First-principles data

[RPBE//r²SCAN+rVV10] otherwise Cl-covered Si(001)-2×1, reaction SiH3CH3(g) → SiH2CH3* + H* (dissociative adsorption) at the two atoms of one dimer (bare Si and bare Si), 2.36 nm² cell (remark: not checked against measurements): adsorption energy before reaction (negative if bound) = -0.13 eV, reaction energy (from the separated reactants to the product) = -1.67 eV
[HSE06-D3(BJ)//r²SCAN+rVV10] α-cristobalite SiO2(101) with 4.9 single silanols per nm², reaction O-H* + MoCl5 → O-MoCl4* + HCl (first ligand exchange), 1.63 nm² cell (remark: not checked against measurements): adsorption energy before reaction (negative if bound) = -1.01 eV, reaction energy (from the separated reactants to the separated products) = -0.75 eV, reaction energy (from the separated reactants to the adsorbed products, before desorption) = -1.10 eV, desorption energy of the gaseous product = 0.35 eV
[HSE06-D3(BJ)//r²SCAN+rVV10] stepped silicon (001)-(2×1) surface, rebonded SB edge structure, all other surface sites capped by H, reaction Si2H6(g) → SiH3* + SiH3* (dissociative adsorption) at two neighbouring rebonded atoms at a step's foot (bare Ge and bare Ge), surface cell area 4.73 nm² (remark: not checked against measurements): adsorption energy before reaction (negative if bound) = -0.64 eV, reaction energy (from the separated reactants to the product) = -2.58 eV
[HSE06-D3(BJ)//r²SCAN+rVV10 with a CCSD(T) cluster correction] H/Ge(110) surface, H-covered everywhere but the reaction site, reaction H2S(g) → SH* + H* (dissociative adsorption) at two bonded surface atoms (bare Ge and bare Ge), surface cell area 1.36 nm² (remark: not checked against measurements): adsorption energy before reaction (negative if bound) = -0.71 eV, reaction energy (from the separated reactants to the product) = -1.91 eV
[RPBE//r²SCAN+rVV10] hydroxylated monoclinic HfO2(-111), with 2.3 terminal OH and 2.3 bridging OH per nm², etch step HCl(g) → Cl (on 1 Hf) + H (on 1 O) (HCl splitting its H-Cl bond, starting over Hf and O), 1.31 nm² cell (remark: not checked against measurements): adsorption energy before reaction (negative if bound) = 0.01 eV, reaction energy (from the separated reactants to the product) = -0.93 eV
[RPBE//r²SCAN+rVV10] hydroxylated α-Al2O3(0001), with 15.3 bridging OH per nm², reaction O-SiMe3* + Al2Me6 → O-Al2Me5* + SiMe4 (inhibitor's displacement; following O-H* + SiMe3(NMe2) → O-SiMe3* + HNMe2; the grafted Si is bonded to one O of the surface), 1.37 nm² cell (remark: not checked against measurements): adsorption energy before reaction (negative if bound) = 0.41 eV, reaction energy (from the separated reactants to the separated products, at the best site found) = -0.93 eV